Calculated properties

1. Na3PuS4 (space group P2/c): r²SCAN saturation magnetization 0.19 T